DFT results

[WC] anhydrous lithium hydroxide (LiOH), V_H^{0} defect in a sheet, 24 atoms per supercell: net spin moment of the cell = 1 μB, largest spin moment on one atom = 0.901 μB
[PBEsol+D3(BJ)+U] Zn6SeS2Te3 (No. 157), Ga_Zn defect (next to 2 S, 1 Se and 1 Te), 1-in-18 replacement (remark: doubtful): net spin moment of the cell = 0.216 μB, largest spin moment on one atom = 0.054 μB